Calculated properties

When the H penetration TS at ZrSi2(021) (Si-terminated) (axes c < a < b, 1.6 H atoms/nm², between its most stable site up to 2.58 Å deep and that 2.58 to 5.16 Å deep) is calculated with rev-vdW-DF2, the largest displacement of a host atom is 0.20 Å and the strain energy of the host lattice is 0.18 eV.
When the reaction SiF4(g) → SiF3* + F* (dissociative adsorption; the two halves go to the two atoms of one dimer) at whichever two nearby dimer atoms give the lowest path (bare Ge and bare Ge) on clean Ge(001)-2×1 (2.56 nm² cell) is calculated with r2SCAN+rVV10, the length of the new Si-Ge bond in the product is 2.34 Å and the length of the new F-Ge bond in the product is 1.76 Å.
When reconstructed fluorinated h-La2O3(0001) with F, after substitution of 0.8 O nm⁻² by 2 F apiece (1.20 nm² supercell) is calculated with r2SCAN+rVV10, the highest occupied level of the slab's upper half (relative to vacuum) is -6.33 eV and the lowest unoccupied level of the slab's upper half (relative to vacuum) is -1.09 eV.
When interstitial H at the Σ5 (210)[001] symmetric tilt grain boundary in diamond-cubic Si (charge state +1, one solute atom per 0.99 nm²) is calculated with DD-PBE0 (remark: not checked against measurements; no finite-size charge correction), the segregation energy from an interstitial site in bulk Si (negative if bound) (most stable site) is -0.35 eV.
When an O atom (bonded to 2 In and 1 Ga at 1.84 to 2.12 Å) in a-InGaO (In:Ga = 1:1) (defect-free, melt-quenched sample 6) is calculated with r2SCAN with semicore states (remark: such values missed their lab check; a learned potential made the glass), the quadrupole coupling C_Q of ¹⁷O is 5.20 MHz.
We ran r2SCAN+rVV10//rev-vdW-DF2 on the reaction Zn(C2H5)2(g) + 1/2 [NiCl2]2(g) → Ni(s) + ZnCl2(g) + C2H4(g) + C2H6(g) (remark: this method missed its lab check, putting depositions too far uphill) and found that its electronic reaction energy is -2.05 eV, its reaction free energy with each gas at 1 bar (200 °C) is -2.81 eV, its reaction free energy with each gas at 1 bar (300 °C) is -2.96 eV and its reaction free energy with each gas at 1 bar (400 °C) is -3.10 eV.
We ran r2SCAN-D4//ωB97X-D3(BJ) on the gas-phase dissociative electron attachment e⁻ + Mo(CO)(PMe3) → Mo(PMe3)⁻ (as loosely held pieces) + CO (remark: not checked against measurements) and found that its thermochemical threshold energy at 0 K is 1.78 eV.
When a near-interface Zn-O bond in amorphous Al2O3/ZnO(11-20) (0.1 Å into the ZnO from interface 1, total charge 0, reaction: Zn-O + H2 → Zn-H + H-O) is calculated with HISS + transition-state theory with a kT/h prefactor (remark: one path at one site in one model; not checked against measurements), the log10 of the zero-point-corrected reverse rate per second (at 125 °C) is 8.1 and the log10 of the zero-point-corrected reverse rate per second (at 400 °C) is 10.3.
When Hg on the Ga site (HgGa) in alpha-GaN (charge +1, spin 1, about Cs symmetry, nucleus: Hg with 4 N at 2.12 to 2.29 Å, part of the defect, 2.28 Å from the atom with the most spin) is calculated with PBEsol on HSE06 geometries (remark: the isotropic part lacks core polarization), the isotropic ¹⁹⁹Hg hyperfine coupling a is -364 MHz and the axial ¹⁹⁹Hg hyperfine coupling b (A∥ = a + 2b) is -23.0 MHz.
When the band of the antisymmetric Ru-C stretch of CH bonded to two C and Ru (one mode per cell) at the reacting site after the step O-H* + Ru(EtCp)(dmpd) → O-Ru(EtCp)* + Hdmpd (dmpd = 2,4-dimethylpentadienyl) on hydroxylated m-HfO2(-111) with 2.3 terminal and 2.3 bridging OH groups per nm² (1.3 nm² surface cell) is calculated with rev-vdW-DF2 (remark: such values missed their lab check in r2SCAN+rVV10; the product may have lower forms), the harmonic wavenumber is 463 cm-1.
When the reaction Si-C + HCl → Si-Cl + H-C of one molecule with one Si-C bond in H-free amorphous silicon oxycarbide with 9 at.% C (Si42C10O64 model) (at one 1.88 Å bond picked for a low transition state, with the attacked Si bonded to 2 O and 2 C, and the leaving C to 4 Si at angles of 87°, 109° and 139° to the bond, at the transition state) is calculated with r2SCAN+rVV10 (remark: the glass is a bond-switching model), the Bader charge of the attacked Si is 2.96 e, the Bader charge of the leaving C is -2.38 e, the Bader charge of the molecule's Cl is -0.66 e and the Bader charge of the transferred H is 0.21 e.
We ran harmonic transition-state theory on RPBE//rev-vdW-DF2 on the reaction AlCpCl* → Al(Cp)* + Cl* on Al/Rh-terminated RhAl(110) (remark: an adsorbate's ring lies on the surface, and has nearly left its metal) and found that its log10 of the forward rate constant in s⁻¹ (200 °C) is 11.6, its log10 of the forward rate constant in s⁻¹ (300 °C) is 12.1 and its log10 of the forward rate constant in s⁻¹ (400 °C) is 12.4.